First-principles data

According to MACE-MPA-0 (machine-learned potential), a sheet of Ni2SeTe has a formation energy from the elements of -0.22 eV atom⁻¹.

According to SevenNet-l3i5 (machine-learned potential), cubic RuCoNi$_{2}$ [F$\bar{4}$3m] has a formation energy from the elements of 0.18 eV atom⁻¹.

At the GGA-PBEsol level, Nb2O5 [Pmmn] shows a formation energy from the elements of -2.76 eV atom⁻¹. When Nb2O5 (phase not stated) is measured, the formation enthalpy is -462.96 kcal/mol, or -2.868 eV/atom (298 K).

According to PET-OMAD-S (machine-learned potential), SrAgBi [P63/mmc] has a formation energy from the elements of -0.62 eV atom⁻¹.

At the GGA-PBE level, monoclinic MnFeSb$_{2}$O$_{6}$ [Cm] shows a formation energy from the elements of -1.27 eV atom⁻¹.

According to GGA-PBEsol, orthorhombic AlPSe$_{4}$ [I222] (remark: doubtful: it includes the strain energy of another functional's geometry) has a formation energy from the elements of -0.31 eV atom⁻¹.

At the PBEsol+D3 level, RbCuH2O2 [C2] (remark: doubtful: it includes the strain energy of another functional's geometry) shows a formation energy from the elements of -0.97 eV atom⁻¹.

According to r²SCAN, tetragonal TaNb$_{2}$WRu$_{2}$ [P4mm] has a formation energy from the elements of -0.25 eV atom⁻¹.